At the ωB97X-D3(BJ) level, the transition state for the gas-phase ligand-exchange reaction Ir(CH₂CHCH₂)(CO)₃ + Zn(C₂H₅)₂ → Ir(C₂H₅)(CO)₃ + Zn(CH₂CHCH₂)(C₂H₅) (singlet PES) shows a Zn-C distance (forming bond) of 2.79 Å and a MBO(Zn···C) for the bond being formed of 0.26.